NiB (space group Cmcm), +1.5% shear strain between [010] and [100] by GGA-PBEsol (remark: without LO-TO splitting) → highest zone-center phonon 789 cm⁻¹
Ba3MgO (space group Pm-3m) by HSE (remark: without LO-TO splitting) → highest zone-center phonon 138 cm⁻¹
CdLiAs (space group R$\bar{3}$m) by rVV10 (remark: without LO-TO splitting) → highest zone-center phonon 309 cm⁻¹
Y$_{2}$B (space group R$\bar{3}$m) by PET-OMat-S (machine-learned potential) (remark: doubtful: it relaxed to a cell whose proportions differ from the given one's by over 8%; without LO-TO splitting) → highest zone-center phonon 386 cm⁻¹